Computed values

When CH2C(ads) → CHC(ads) + H(ads) on Al-terminated RuAl(100) is calculated with RPBE//rev-vdW-DF2, the activation barrier relative to the adsorbed reactant is 0.81 eV.
We ran optB88-vdW//rev-vdW-DF2 on the reaction MoH2(EtCp)2* → MoH(EtCp)2* + H* on Mo(110) (remark: the same calculation in rev-vdW-DF2 missed its lab check; it probably has a faster way to split) and found that its activation barrier relative to the adsorbed reactant is 0.16 eV and its saddle-point energy with respect to the gaseous reactant is -4.43 eV.
When formation of cyclo[CH2CH2CHCHCH]* and H* from cyclo[CH2CH2CH2CHCH]* on the CoSi2(110) facet with Co/Si termination is calculated with RPBE//rev-vdW-DF2, the activation barrier relative to the adsorbed reactant is 1.04 eV and the saddle-point energy with respect to the gaseous reactant is 0.60 eV.
When CN* → C* + N* on Rh(111) is calculated with RPBE//rev-vdW-DF2, the activation barrier relative to the adsorbed reactant is 1.51 eV.
When CH3C(O)CHC(CH2)O(ads) → CH2C(O)CHC(CH2)O(ads) + H(ads) on the Ni(111) surface is calculated with rev-vdW-DF2 (remark: this method missed its lab check), the activation barrier relative to the adsorbed reactant is 0.59 eV.
When CH2CHCHCH2(ads) → CH2CHCHCH(ads) + H(ads) on the Ru(0001) surface is calculated with rev-vdW-DF2 (remark: this method missed its lab check), the activation barrier relative to the adsorbed reactant is 0.34 eV and the saddle-point energy with respect to the gaseous reactant is -2.16 eV.
When Ta(NH3)Br4* → Ta(NH3)Br3* + Br* on the N-terminated ε-TaN(10-11) surface is calculated with rev-vdW-DF2 (remark: this method missed its lab check), the activation barrier relative to the adsorbed reactant is 0.00 eV.
We ran rev-vdW-DF2 on the reaction (Cp)* → cyclo[CCHCHCHCH]* + H* on Si-terminated tetragonal MoSi2(112) (remark: this method missed its lab check; the surface itself rearranges) and found that its activation barrier relative to the adsorbed reactant is 1.48 eV.
When the surface reaction AlH2(acac)(ads) → AlH2(ads) + acac(ads) on Al/Rh-terminated RhAl(110) (acac: acetylacetonate) is calculated with RPBE//rev-vdW-DF2 (remark: the barrier may be too low, as DFT didn't follow the whole path), the activation barrier relative to the adsorbed reactant is 4.20 eV and the saddle-point energy with respect to the gaseous reactant is 1.90 eV.
We ran r2SCAN+rVV10//rev-vdW-DF2 on decomposition of adsorbed CF3C(O)CC(CF3)O to adsorbed CC(CF3)O and adsorbed CF3CO on the Ir(111) surface (remark: the same calculation in rev-vdW-DF2 missed its lab check) and found that its activation barrier relative to the adsorbed reactant is 0.56 eV.
When the elementary step CH3NH2* + * → CH3NH* + H* on C54-TiSi2(111) with Si termination is calculated with RPBE//rev-vdW-DF2, the activation barrier relative to the adsorbed reactant is 0.95 eV and the saddle-point energy with respect to the gaseous reactant is 0.73 eV.
We ran optB88-vdW//rev-vdW-DF2 on cyclo[C(CH2CH3)(SiCl2)CHCHCHCH]* → EtCp* + SiCl2* on Ni/Si-terminated NiSi(111) (remark: the same calculation in rev-vdW-DF2 missed its lab check; a lower path, on which other bonds change too, may exist; a much lower path may exist) and found that its activation barrier relative to the adsorbed reactant is 1.63 eV.
When CH2CHCH* → CHCHCH* + H* on the Si-terminated tetragonal WSi2(112) surface is calculated with rev-vdW-DF2 (remark: this method missed its lab check), the activation barrier relative to the adsorbed reactant is 1.51 eV.
When the reaction Rh(cyclo[CCHCHCHCH])(C2H4)2* → Rh(C2H4)2* + cyclo[CCHCHCHCH]* on Si-terminated MnP-type RhSi(011) (axes b < a < c) is calculated with optB88-vdW//rev-vdW-DF2 (remark: the same calculation in rev-vdW-DF2 missed its lab check; the saddle has no imaginary mode on a rigid slab; the barrier may be too low, as DFT didn't follow the whole path), the activation barrier relative to the adsorbed reactant is 0.86 eV.
When CO2(ads) → CO(ads) + O(ads) on Si-terminated NbSi2(10-12) is calculated with rev-vdW-DF2 (remark: this method missed its lab check; the surface itself rearranges), the activation barrier relative to the adsorbed reactant is 0.15 eV.
When CF3C(O)CC(O)CF2O(ads) → CF3C(O)CC(O)CFO(ads) + F(ads) on the Cu(111) surface is calculated with rev-vdW-DF2 (remark: this method missed its lab check), the activation barrier relative to the adsorbed reactant is 0.25 eV.
We ran rev-vdW-DF2 on AlHI2(ads) → AlI2(ads) + H(ads) on Al-terminated Al3Ta(110) (remark: this method missed its lab check; the top lies below the separated reactants or products) and found that its activation barrier relative to the adsorbed reactant is 0.55 eV and its saddle-point energy with respect to the gaseous reactant is -1.99 eV.
We ran RPBE//rev-vdW-DF2 on the formation of MoCl4* and OH* from Mo(OH)Cl4* on the Mo/N-terminated (001) facet of β-phase Mo2N and found that its activation barrier relative to the adsorbed reactant is 0.92 eV.
When H atom transfer from adsorbed AlHI to the Al-terminated θ-CuAl2(001) surface, leaving AlI* is calculated with rev-vdW-DF2 (remark: this method missed its lab check), the activation barrier relative to the adsorbed reactant is 0.54 eV.